{"formula": "wurtzite aluminum nitride", "case": "substitutional carbon impurity at the nitrogen site paired with a substitutional gallium impurity at the aluminum site (C(N)–Ga(Al)), charge 0, spin 1/2, about C1 symmetry, nucleus: N with 4 Al at 1.89 to 1.92 Å, 3.01 Å from the atom with the most spin", "xc": "PBEsol on HSE06 geometries", "isotropic ¹⁴N hfcc [MHz]": 5.11, "¹⁴N dipolar HFCC A_dip (A∥ = A_iso + 2A_dip) [MHz]": 3.52, "¹⁴N quadrupole coupling constant e²qQ/h [MHz]": 0.38, "Voronoi atomic spin population ρ [electrons]": 0.068}